First-principles data

Formula & Symmetry & Case & Functional & Remark & Result \\
\hline
Fe2SeS3 & Pm, No. 6 & - & r2SCAN & signs depend on the cell's orientation & r51 Pockels coefficient -0.24 pm/V; r53 Pockels coefficient -0.19 pm/V; r42 Pockels coefficient -0.13 pm/V; r33 Pockels coefficient -0.09 pm/V \\
ZrNi2P2 & I4/mmm, No. 139 & - & r2SCAN & - & √⟨u²⟩ per Cartesian component for Zr at 298 K 0.082 Å; √⟨u²⟩ per Cartesian component for Ni at 298 K 0.084 Å; √⟨u²⟩ per Cartesian component for P at 298 K 0.073 Å \\
Gd3ScO6 & R-3, No. 148 & - & r2SCAN & - & average linear thermal expansion coefficient at room temperature 6.8 10⁻⁶/K; average linear thermal expansion coefficient between 300 and 1000 K 7.9 10⁻⁶/K; mean linear CTE at room temperature (full QHA) 7.0 10⁻⁶/K; Grüneisen parameter γ at room temperature 1.29; thermal pressure coefficient at room temperature 3.0 MPa/K; relative volume increase due to zero-point motion 0.60 % of volume \\
defect chalcopyrite CdAl2Se4 & I-4 & holes & r2SCAN+SOC & - & peak relaxation-time-normalized power factor at room temperature 19 ×10¹⁰ W/(m K² s); peak relaxation-time-normalized power factor at 600 K 36 ×10¹⁰ W/(m K² s); peak relaxation-time-normalized power factor at 900 K 42 ×10¹⁰ W/(m K² s) \\
YCrSeO6 & P-31c, No. 163 & at 300 K & r2SCAN+U & - & a-axis phonon thermal conductivity κph 14 W/m·K; lattice thermal conductivity along [010] 14 W/m·K; c-axis phonon thermal conductivity kph 10 W/m·K \\
FeSbTe & P21/c, No. 14 & - & r2SCAN & - & √⟨u²⟩ per Cartesian component for Fe at 0 K 0.039 Å; √⟨u²⟩ per Cartesian component for Sb at 0 K 0.035 Å; √⟨u²⟩ per Cartesian component for Te at 0 K 0.033 Å \\
Sr3WO6 & P21/c, No. 14 & n-type carriers & r2SCAN+SOC & - & peak relaxation-time-normalized power factor at room temperature 9.5 ×10¹⁰ W/(m K² s); peak relaxation-time-normalized power factor at 600 K 23 ×10¹⁰ W/(m K² s); peak relaxation-time-normalized power factor at 900 K 29 ×10¹⁰ W/(m K² s) \\
K2P2O5F2 & C2/c, No. 15 & - & r2SCAN & - & static dielectric constant ε0 4.5 \\
CuCN2 & Cmcm & - & r2SCAN+rVV10 & - & magnetic moment 0.00 Bohr magnetons per atom \\
chalcopyrite CuBSe2 & I-42d, No. 122 & - & r2SCAN & - & electron polaron coupling constant α 0.140; polaron binding energy E_pol (electron) 6.9 meV; polaron mass for electrons 0.44 m0; hole Fröhlich coupling constant 0.147; binding energy E_pol of a hole polaron 7.1 meV; hole-polaron mass m_pol 0.46 m0 \\
Mg2(SO3)(SO4) & P-1, No. 2 & - & r2SCAN & without LO-TO splitting & maximum zone-center phonon frequency (no LO-TO splitting) 1255 cm⁻¹ \\
Zn3GaCr8S16 & R3m, No. 160 & at 300 K & r2SCAN & - & cutoff frequency for 50% of the phonon heat transport 68 cm⁻¹; cutoff frequency for 90% of the phonon heat transport 138 cm⁻¹ \\
CaTi3O7 & Pnma, No. 62 & - & r2SCAN & - & strongest IR peak position 514 cm⁻¹; integrated molar absorption coefficient of the strongest IR band 1622 km/mol; sum of IR intensities 9963 km/mol; highest polar LO phonon frequency 1041 cm⁻¹ \\
BaHfSi3O9 & P-6c2, No. 188 & - & r2SCAN & signs depend on the cell's orientation & r22 Pockels coefficient -1.36 pm/V \\
SrBi2Se4 & R-3m, No. 166 & at 600 K & r2SCAN+rVV10 & - & 3rd-order/2nd-order force ratio in percent for thermal displacements with classical statistics 29; four-phonon scattering as a percentage of all scattering of heat-carrying phonons 15; wave-like tunneling share of κL in percent 20 \\
Ba3Zr2MoO9 & C2/m, No. 12 & - & r2SCAN+U & - & phonon cutoff frequency 795 cm⁻¹; ωLO,max at Γ 785 cm⁻¹; average phonon wavenumber 291 cm⁻¹; Debye temp. (from avg. phonon frequency) 557 K; largest phonon DOS gap 76 cm⁻¹; zero-point energy 54.0 meV per atom \\
Zn3As2O6 & Pbam, No. 55 & - & r2SCAN & - & theoretical Eg^dir 3.90 eV \\
K3BaCu7S6 & C2/m, No. 12 & - & HSE06+SOC & - & S (undoped, highest-σ direction, 600 K) -302 μV K⁻¹; S (undoped, highest-σ direction, 900 K) -217 μV K⁻¹; undoped Seebeck coefficient along the second-best conducting direction at 600 K -282 μV K⁻¹; undoped Seebeck coefficient along the second-best conducting direction at 900 K -202 μV K⁻¹; intrinsic Seebeck coefficient along the least conductive principal axis at 600 K -307 μV K⁻¹; intrinsic Seebeck coefficient along the least conductive principal axis at 900 K -369 μV K⁻¹ \\
Cu3NbSe3S & R3m, No. 160 & - & r2SCAN+SOC & - & a-axis Seebeck coefficient αa (undoped, T = 900 K) 48 μV K⁻¹; thermopower S (undoped, c direction, 900 K) 146 μV K⁻¹ \\
ZnBeTe2 & P-4m2, No. 115 & - & r2SCAN+SOC & - & intrinsic carrier concentration ni at T = 900 K 4.5e+14 cm^-3 \\
CaAl12Si4O27 & P-3, No. 147 & at 300 K & r2SCAN & - & upper cut-off frequency enclosing 50% of the integrated spectral thermal conductivity κ(ω) for 100 nm grains 153 cm⁻¹; upper cut-off frequency enclosing 90% of the integrated spectral thermal conductivity κ(ω) for 100 nm grains 374 cm⁻¹ \\
InGaF6 & R-3, No. 148 & positive charge carriers (holes) & r2SCAN+SOC & The holes are so heavy that they may hop rather than move in bands, which the calculation assumes & Seebeck coefficient at 900 K and a carrier concentration of 1e+18 cm⁻³ 934 μV K⁻¹; Seebeck coefficient at 900 K and a carrier concentration of 1e+19 cm⁻³ 736 μV K⁻¹; Seebeck coefficient at 900 K and a carrier concentration of 1e+20 cm⁻³ 538 μV K⁻¹; Seebeck coefficient at 900 K and a carrier concentration of 1e+21 cm⁻³ 340 μV K⁻¹ \\
K4Au6S5 & P-62c, No. 190 & - & r2SCAN+rVV10 and r2SCAN & - & effective e33 along the optimum direction 0.07 C/m²; maximum longitudinal piezoelectric strain constant 4.5 pC/N; maximum shear piezoelectric coefficient d 9.0 pC/N; absolute value of the hydrostatic piezoelectric charge coefficient 0.0 pC/N; highest longitudinal piezoelectric coefficient g 71.1 mV m/N; maximum thickness-mode electromechanical coupling coefficient k_t² 0.2 % \\
GaAl3N4 & Cm, No. 8 & n-type carriers & HSE06+SOC & - & Seebeck coefficient at 900 K and a carrier concentration of 1e+18 cm⁻³ -476 μV K⁻¹; Seebeck coefficient at 900 K and a carrier concentration of 1e+19 cm⁻³ -281 μV K⁻¹; Seebeck coefficient at 900 K and a carrier concentration of 1e+20 cm⁻³ -113 μV K⁻¹ \\